First-principles data

Task: estimate the r2SCAN result for Ca4H6BrCl [C2/m] ((010) biaxial strain, ε = +0.75%).
Answer: lattice parameter along the a axis 15.12 Å, b 3.847 Å, c-axis lattice parameter 6.758 Å, ρ 2.660 g/cc, average nearest-neighbor distance 2.409 Å and minimum distance from Ca to its nearest neighbors 2.231 Å

Q: What does CHGNet 0.3.0 (machine-learned potential) give for Ba2CuAu [P6_3/mmc]?
A: The lowest Γ-point phonon frequency excluding acoustic modes (imaginary reported as negative) is 11.25 cm^-1.